Calculated properties

[transition-state theory on rev-vdW-DF2//r²SCAN+rVV10] β-ZrF₄(1̄11) surface, ligand transfer F* + SiCl4 → Cl* + SiFCl3, which hands Cl to a top Zr atom (originally bonded to 6 F), 1.80 nm² supercell (remark: r2SCAN+rVV10 missed its lab check on barriers): log10 of the rate of crossing the barrier in s⁻¹ (from the gas at 1 Torr, per free site, 150 °C) = -7.4, log10 of the rate of crossing the barrier in s⁻¹ (from the gas at 1 Torr, per free site, 250 °C) = -5.9, log10 of the rate of crossing the barrier in s⁻¹ (from the gas at 1 Torr, per free site, 350 °C) = -4.9, log10 of the rate constant of crossing the barrier in s⁻¹ (from the adsorbed state, 150 °C) = -0.4, log10 of the rate constant of crossing the barrier in s⁻¹ (from the adsorbed state, 250 °C) = 1.8, log10 of the rate constant of crossing the barrier in s⁻¹ (from the adsorbed state, 350 °C) = 3.3
[HSE06-D3(BJ)//r²SCAN+rVV10] bulk NiCl₂ crystal (space group R-3m), etch reaction NiCl2(s) + 2 Htfac(g) → Ni(tfac)2(g) + 2 HCl(g) (tfac = trifluoroacetylacetonate) (remark: only r2SCAN+rVV10 has a lab check's verdict; another spin state is close in energy): overall reaction energy per atom removed = 2.20 eV
[HSE06+D3(BJ)//r²SCAN+rVV10] a 4-atom Co cluster on monolayer 1T-PtSe2, lowest form found, unreacted with the surface (remark: the same calculation in r2SCAN+rVV10 missed its lab check; rests on an intact structure that is metastable against reacting with the surface; the flat form isn't level): binding energy per atom against free atoms (positive if bound) = 2.07 eV, energy to split into adsorbed clusters of 2 and 2 atoms = 1.11 eV
[r²SCAN+rVV10] polar orthorhombic (Pca21) HfO2 with V on 6.25% of the cation sites and N on 3.12% of the anion sites, stress-free, one quasi-random Hf30V2O62N2 cell: mean static permittivity (at fixed strain) = 23.0, static permittivity along the long axis a (at fixed strain) = 20.2, static permittivity along b (at fixed strain) = 24.3, static permittivity along the polar axis c (at fixed strain) = 24.7
[HSE06] Al₂O₃ on the As-terminated In₀.₅Ga₀.₅As(001) surface, As atom (bonded to 1 Al at 2.43 Å, 1 Ga at 2.43 Å and 1 In at 2.61 Å; 1.0 Å into the In0.5Ga0.5As from the interface) in a stack (remark: one small model of the interface; the alloy is an ordered stand-in): intrinsic-atomic-orbital (IAO) charge of As (ground state) = -0.43 e
[r²SCAN+rVV10] polar orthorhombic HfO₂ with Sn substituting for 25% of the cations, at zero stress, one Hf₂₄Sn₈O₆₄ SQS realization, spatially uniform switching, roles of polar and spacer layers exchanged: mean travel of the anions relative to the cations = 0.462 Å, effective charge of an anion over its travel = -1.88 e
[RPBE on rescaled r²SCAN geometries] CoSi (space group P2₁3, no. 198), freestanding nanowire (growth direction [100], diameter 1.08 nm), 38 atoms per unit cell, composition Co₁₉Si₁₉, T = 300 K, transport along the wire axis (remark: not checked against measurements; functionals differ widely on its moments): ballistic conductance = 3.41 G₀, ballistic conductance per cross-sectional area = 0.280 ×10¹⁵ S/m², ratio to the bulk's ballistic conductance per area = 3.72, ratio to the bulk's conductivity (at the same constant relaxation time) = 2.62, share of the ballistic conductance in the majority spin channel = 59 %
[r²SCAN] amorphous InGaZnO_x (In/Ga/Zn molar ratio 1/2/1), O atom (bonded to 3 In and 1 Ga; 3.71 Å from the defect) at interstitial H (charge +1; as a hydroxyl; nearest metals In at 2.5 Å, Ga at 2.5 Å, In at 2.6 Å, Ga at 3.0 Å and Ga at 3.0 Å) (remark: such values missed their lab check; a learned potential made the glass; includes a lasting rearrangement of the glass): quadrupole coupling C_Q of ¹⁷O = -2.05 MHz, field-gradient asymmetry η = 0.85
[r²SCAN-D4//ωB97X-D3(BJ)] gas-phase dissociation CNMe → NMe + C, parent molecule: methyl isocyanide (remark: not checked against measurements): bond dissociation energy at 0 K = 8.45 eV
[HSE06 on r²SCAN+rVV10 geometries] unsupported (010) nanosheet comprising 6 cationic layers of orthorhombic Pca21-HfO₂, polar axis [001], F-substituted surfaces, 1 O per 26 Å² on each face exchanged for 2 F apiece (remark: not checked against measurements; the k-mesh can miss a band edge): electron affinity (from the bulk band edge, mean of both faces) = 3.75 eV
[binary-encounter-Bethe (BEB) theory on Hartree-Fock orbitals with an ωB97M-V threshold] gaseous EtOH, name: ethanol (remark: not checked against measurements): electron-impact ionization rate coefficient (Maxwellian electrons, kT = 2 eV) = 8.9e-17 m³/s, electron-impact ionization rate coefficient (Maxwellian electrons, kT = 3 eV) = 8.9e-16 m³/s, electron-impact ionization rate coefficient (Maxwellian electrons, kT = 5 eV) = 7e-15 m³/s, electron-impact ionization rate coefficient (Maxwellian electrons, kT = 10 eV) = 4.2e-14 m³/s
[RPBE + transition-state theory with a kT/h prefactor] a C dangling bond (backed by three Si) near the interface of SiO2 on the polar faces of 4H-SiC, 0.8 Å into the 4H-SiC from interface 2, the C face, (000-1), of 4H-SiC against SiO2, total charge 0, reaction: C-H + H′2 → C-H′ + HH′ (remark: one path at one site in one model; the same calculation in HSE06 missed its lab check): log10 of the zero-point-corrected forward rate per second (at 125 °C) = -33.3, log10 of the zero-point-corrected forward rate per second (at 400 °C) = -14.2, log10 of the zero-point-corrected reverse rate per second (at 125 °C) = -30.8, log10 of the zero-point-corrected reverse rate per second (at 400 °C) = -12.7
[PBE0-D3(BJ)/SMD//B3LYP-D4] the aqueous oxidation of the Si-Si bond of Si(BH3⁻)(SiH3)(OH)-SiH3 (a cluster model of silicon with boron) by HO2⁻, 3 further explicit waters, etchant at 1 mol/L, multistep oxidation (remark: this method missed its lab check; continuum solvation is poor at so high a charge): Gibbs energy of the reactant complex relative to the separated reactants (25 °C) = 12.7 kJ/mol, Gibbs energy of the first transition state relative to the separated reactants (Si-O forms, 25 °C) = 38.5 kJ/mol, Gibbs energy of the intermediate relative to the separated reactants (with the bond whole, 25 °C) = 34.1 kJ/mol, Gibbs energy of the second transition state relative to the separated reactants (Si-O forms, Si-Si breaks and O-O breaks, 25 °C) = 54.0 kJ/mol, Gibbs energy of the product complex relative to the separated reactants (25 °C) = -483.2 kJ/mol
[LAK on r²SCAN geometries] amorphous indium-zinc oxide (2:1 In:Zn), In atom (bonded to 6 O at 2.15 to 2.27 Å), no defects, quench #2 (remark: such values missed their lab check, which had only other elements; a learned potential made the glass): quadrupole coupling C_Q of ¹¹⁵In = 94 MHz
[PBEsol] diamond-cubic Ge (space group Fd-3m), C on Ge's site, at the measured lattice, charge 0, Td symmetry, local vibrational mode: the only one, 3-fold degenerate: harmonic wavenumber (64-site cell, one k-point) = 515 cm-1
[rev-vdW-DF2//r²SCAN+rVV10] TiBr₄ on the Si(100)-(2×1):Cl surface, one Cl on every dimer atom, not dissociated, surface concentration 0.85E14 cm-2 (remark: not checked against measurements): adsorption energy (negative if bound) = -0.31 eV